r²SCAN run on tetragonal GaHfNi6 [P4/mmm, no. 123] finished: real relative permittivity (n² − k²) at 633 nm = -8.2, imaginary part of the dielectric function at 633 nm = 35
r²SCAN run on ScHf3Zn8 [P3m1] finished: V_zz(Sc) = -0.15 ×10²¹ V/m², Sc quadrupolar asymmetry parameter η_Q = 0.00, magnitude of C_Q(Sc) = 0.821 MHz, position of the highest-frequency peak in the scandium NQR spectrum = 0.176 MHz
r2SCAN+rVV10 run on rhombohedral Ba3CeS6Sc [R-3c, no. 167] finished: Ba 5p orbital occupancy per atom = 6.0, DOS-weighted average of E − E_VBM over occupied Ba 5p states = -13.43 eV, Ce 5d orbital occupancy per atom = 1.9, Ce 4f orbital occupancy per atom = 1.2, DOS-weighted average of E − E_VBM over occupied Ce 4f states = -0.35 eV, Sc 3d orbital occupancy per atom = 1.6
r2SCAN+rVV10 run on tetragonal CoGaLa2Sb [P4/mmm, no. 123] finished: imaginary part of the dielectric constant due to interband transitions at 3 eV = 16, imaginary part of the dielectric constant due to interband transitions at 5 eV = 7.9
r2SCAN+U run on MnSn2F11 [C2] finished: F 2p orbital occupancy per atom = 5.6, DOS-weighted average of E − E_VBM over occupied F 2p states = -2.85 eV
r²SCAN run on orthorhombic Ga3La2Ni2Zn [Cmmm, no. 65] finished: volume = 19.7 Å³ per atom
r2SCAN+U+rVV10 run on monoclinic B2F8Ni [C2/c, no. 15] finished: bulk elastic modulus = 14 GPa
r²SCAN run on rhombohedral Co3FeS8 [R-3, no. 148] finished: magnetic moment per atom = 0.25 μ_B/atom